First-principles data

When an O vacancy near the interface of HfO2/SiO2 on Si(001) (model 2) (2.6 Å into the amorphous SiO2 from interface 1, the upper (001) face of Si against SiO2, total charge 0, reaction: Si-Si + H2O → Si-OH + H-Si) is calculated with DFT-HSE06 (remark: one path at one site in one model; may include a change elsewhere in the stack; not checked against measurements), the EIS relative to neutral site + H2O(g) is -0.05 eV, the ETS relative to neutral site + H2O(g) is 0.86 eV and the FS energy referenced to the separated reactants, neutral site and gas-phase H2O is -2.52 eV.